According to PBEsol+DMFT, W3VS7Te (space group P3m1, no. 156) has a largest persistent d-electron local moment in the paramagnet of 0.751 μ_B and a max. instantaneous d moment of 1.956 μ_B. According to PBEsol+DMFT, Ni_Zn (site 1 of 2) in monoclinic ZnAs2 (substituted fraction x = 1/8) has a largest persistent d-electron local moment in the paramagnet of 0.017 μ_B and a max. instantaneous d moment of 0.583 μ_B. At the PBEsol+DMFT level, the (1 1 0) surface of WRu2Si (space group P4/mmm, no. 123) (4.0 Å thick layer) shows a largest persistent d-electron local moment in the paramagnet of 0.166 μ_B, a max. instantaneous d moment of 1.508 μ_B and a mass enhancement factor of 1.141. At the PBEsol+DMFT level, the (0 0 1) surface of Cu4MnTe4 (space group I-42m, no. 121) (5.9 Å thick layer) shows a largest persistent d-electron local moment in the paramagnet of 3.822 μ_B and a max. instantaneous d moment of 3.938 μ_B.